First-principles data

- alpha-Al2O3 (space group R-3c), Cu on Al's site, charge -2, atom: Al with 6 O at 1.86 to 1.96 Å, 3.0 Å from the defect: r2SCAN net Bader charge on Al in the ground state 2.53 e, change in Al Bader charge relative to the perfect crystal 0.01 e
- clean (10-10)-oriented AlN surface, surface Al atom (bonded to 3 N, and to N of the adsorbate; level with the adsorbate-free surface's top heavy atom) beside intact adsorbed NH3, adsorbed at a surface density of 1.08 × 10¹⁴ per cm²: r2SCAN on r2SCAN+rVV10 geometries Al Bader charge (ground state) 2.40 e, Bader charge of Al with the core hole (hole charge included) 2.70 e
- tetragonal Ti2CN (space group I4_1/amd, #141), diffusion of interstitial Al, ordered alloy: r2SCAN QB(Al, TS) from Bader charge analysis 2.31 e, magnetic moment of Al at the transition state 0.0 Bohr magnetons, V_rel (saddle point) 20.6 Å³, closest Al-N contact in the saddle-point configuration 1.75 Å, closest Al-C contact in the saddle-point configuration 1.84 Å, closest Al-Ti contact in the saddle-point configuration 2.13 Å